Computed values

Compound	System	Method	Remark	Result
α-AlF3(01-12) with one added AlF3 unit	ligand transfer F* + HCl → Cl* + HF, which hands Cl to the added Al atom (originally bonded to 5 F), 1.92 nm² cell	ωB97M-V//r2SCAN+rVV10	not checked against measurements	reactant adsorption energy before reaction (negative means binding) -0.91 eV; overall reaction energy, separated reactants to separated products 0.29 eV; energy change from the separated reactants to the products as adsorbed, desorption not included 0.07 eV; product desorption energy 0.22 eV
amorphous In-Zn oxide (In:Zn = 1:3)	O atom (bonded to 1 In and 3 Zn; 3.49 Å from the defect) at an O vacancy (charge +2; the missing O was bonded to 1 In and 3 Zn; nearest metals Zn at 2.1 Å, In at 2.2 Å, Zn at 2.3 Å, Zn at 2.4 Å and In at 3.4 Å)	HSE06 on r2SCAN geometries	such values missed their lab check; a learned potential made the glass; includes a lasting rearrangement of the glass	C_Q(¹⁷O) 2.72 MHz
tetragonal (P42/nmc) Hf$_{0.5}$Zr$_{0.5}$O$_{2}$:Mg with Mg at a cation-site fraction of 3.12% and compensating V_O at an O-site fraction of 1.56%	film constrained in plane to the (111) net of the polar phase, biaxially strained by +2%, own lowest-energy orientation, alloy modeled by one Zr$_{16}$Hf$_{15}$MgO$_{63}$ SQS	r2SCAN+rVV10	the tetragonal cell is distorted, and is tetragonal only on average	effective coordination number around Mg 5.0; average bond length of Mg 2.073 Å; effective coordination number around Hf 6.5; average bond length of Hf 2.131 Å; effective coordination number around Zr 6.4; average bond length of Zr 2.143 Å
rutile (TiO$_{2}$)	substitutional strontium on the titanium site	r²SCAN	-	nearest-neighbour Sr–O distance, charge state 0 2.21 Å; Sr displacement from the ideal lattice site, charge state 0 0.53 Å; nearest-neighbour Sr–O distance, charge state -1 2.25 Å; Sr displacement from the ideal lattice site, charge state -1 0.39 Å; nearest-neighbour Sr–O distance, charge state -2 2.25 Å; Sr displacement from the ideal lattice site, charge state -2 0.25 Å
neutral Sr atom interacting with a neutral Mo atom in vacuum	lowest-lying state found, central collision (b = 0), energy in the centre-of-mass frame	scalar-relativistic ωB97M-V	not checked against measurements	r$_{min}$(E = 1 eV) 2.415 Å; r$_{min}$(E = 3 eV) 1.986 Å; r$_{min}$(E = 10 eV) 1.682 Å; r$_{min}$(E = 30 eV) 1.437 Å; r$_{min}$(E = 100 eV) 1.157 Å; r$_{min}$(E = 300 eV) 0.909 Å
gaseous AlH2(CH3)	-	PBE0-D3(BJ)	-	dipole moment (magnitude) 0.75 D; highest occupied molecular orbital (HOMO) level -8.09 eV; theoretical HOMO-LUMO gap 6.76 eV; zero-point energy 125.2 kJ/mol; standard entropy S° at 298 K 275 J/(mol K)
β-Si3N4(0001) with 6.0 NH2 and 6.0 NH per nm²	C atom (in C8H11O2Si; bonded to 2 C and Si) of the adsorbed product of the step N-H* + SiPh(OMe)3 → N-SiPh(OMe)2* + MeOH, coverage 0.67 per nm²	r2SCAN ΔSCF on r2SCAN+rVV10 geometries	not checked against measurements; the product may have lower forms	core-level C 1s binding-energy shift (relative to C bonded to 2 C and Si in gaseous SiPh(OMe)3) -1.12 eV; initial-state part of the C 1s shift (relative to C bonded to 2 C and Si in gaseous SiPh(OMe)3) -0.30 eV; final-state (screening) part of the C 1s shift (relative to C bonded to 2 C and Si in gaseous SiPh(OMe)3) -0.82 eV
4H-SiC	substitutional hydrogen on the carbon site, 4H polytype, H displaced from the quasi-cubic C site, q = +1, defect density 1e20 cm^-3, without phonon-carrier scattering	r2SCAN + T-matrix and Boltzmann transport	this method missed its lab check on dopants that give free carriers	average defect scattering rate of 2 THz phonons from mass contrast alone 0.010 ns⁻¹; average defect scattering rate of 3 THz phonons from mass contrast alone 0.051 ns⁻¹; average defect scattering rate of 4 THz phonons from mass contrast alone 0.16 ns⁻¹; average defect scattering rate of 6 THz phonons from mass contrast alone 0.79 ns⁻¹; average defect scattering rate of 8 THz phonons from mass contrast alone 2.6 ns⁻¹; average defect scattering rate of 12 THz phonons from mass contrast alone 5.8 ns⁻¹
gaseous InEt2Cl	name: chlorodiethylindium	r2SCAN-D4//ωB97X-D3(BJ)	not checked against measurements	vertical ionization energy 8.63 eV; adiabatic ionisation potential (AIP) 8.02 eV; adiabatic electron affinity EA_ad 0.95 eV; anion VDE 1.76 eV
bare Ru(0001) surface	tricarbonyl(2,3-dimethylbutadiene)ruthenium adsorbed on a full inhibitor layer of trimethoxy(propyl)silane (bound by Si(nPr)(OMe)3 → SiC6H15O3* + ½ H2; 1.9 per nm²), 1.57 nm² surface unit cell	optB88-vdW//r2SCAN+rVV10	not checked against measurements	ΔE$_{ads}$ for the molecularly adsorbed state (negative = stable) -0.67 eV
a-HfO$_{2}$ (6.7 OH/nm²) with 0.8 HCl/nm² adsorbed	surface unit cell of 1.20 nm²	r2SCAN+rVV10	a rebuilt layer, which a real surface needn't reach; one patch of a glass that a learned potential made	average Bader charge, before surface modification, on surface O atoms that receive 1 added H -1.26 e; mean net atomic charge (Bader) after modification, surface O with 1 added H neighbors -1.26 e
amorphous mixed oxide of indium, gallium and zinc in the atomic proportions 5:1:6	O atom (bonded to 2 In and 2 Zn at 2.07 to 2.24 Å), undefected host, quenched structure no. 4	HSE06 on r2SCAN geometries	such values missed their lab check; a learned potential made the glass	C_Q(¹⁷O) -4.00 MHz
process Mo(NH)F$_{5}$(a) → Mo(HF)NF$_{4}$(a) on a β-Mo$_{2}$N(001) slab terminated by Mo/N	-	harmonic transition-state theory on RPBE//rev-vdW-DF2	a lower path, on which other bonds change too, may exist	log10 of the forward rate coefficient in s⁻¹ at 200 °C 0.8; log10 of the forward rate coefficient in s⁻¹ at 300 °C 2.9; log10 of the forward rate coefficient in s⁻¹ at 400 °C 4.4; log10 k$_{r}$ (s⁻¹) for the reverse reaction at 300 °C 13.0
polar orthorhombic (Pca21) HfO$_{2}$ with Ba on 3.12% of the cation sites and compensating vacancies on 1.56% of the O sites	(111) layer strained biaxially by +1%, random alloy modelled by a single Hf$_{31}$BaO$_{63}$ SQS, no domain walls, long axis as 1 and polarization direction as 3, fluorite taken as the nonpolar reference	PBEsol	not checked against measurements	piezoelectric coefficient e$_{33}$ -1.30 C/m2; piezoelectric coefficient e$_{31}$ -1.87 C/m2; piezoelectric coefficient e$_{32}$ -1.59 C/m2; piezoelectric coefficient e$_{15}$ -0.34 C/m2; piezoelectric coefficient e$_{24}$ 0.56 C/m2
low quartz (SiO$_{2}$)	substitutional carbon on the silicon site next to substitutional arsenic on the silicon site, charge 0, spin 1/2, about C1 symmetry, nucleus: Si with 4 O at 1.61 to 1.62 Å, 3.18 Å from the atom with the most spin	r2SCAN on HSE06 geometries	this charge is never the stable one	net spin within the atom's Voronoi cell 0.006 electrons
neutral Be atom interacting with a neutral Ir atom in vacuum	pair energy minus the sum of the isolated-atom energies, lowest state found	scalar-relativistic r2SCAN	not checked against measurements; lacks spin-orbit coupling, which matters here	pair interaction energy at an interatomic distance of 0.7 Å 159.3 eV; pair interaction energy at an interatomic distance of 0.8 Å 94.37 eV; pair interaction energy at an interatomic distance of 0.9 Å 56.36 eV; pair interaction energy at an interatomic distance of 1 Å 33.79 eV; pair interaction energy at an interatomic distance of 1.1 Å 20.25 eV; pair interaction energy at an interatomic distance of 1.2 Å 11.92 eV